Computed values

Q: What does r2SCAN+rVV10 give for the reaction NH3(g) → NH2* + H* (dissociative adsorption; NH2 goes to the Ga atom and H to the Sb atom) at two bonded surface atoms (bare Ga and bare Sb) on clean GaSb(110) surface (cell cross-section 1.58 nm² parallel to the surface)?
A: The Bader net atomic charge on the reacting Sb atom, transition state is -0.21 e, the Bader net atomic charge on the reacting Ga atom, transition state is 0.76 e, the Bader net atomic charge on the reacting N atom, transition state is -1.25 e and the Bader net atomic charge on the reacting H atom, transition state is -0.01 e.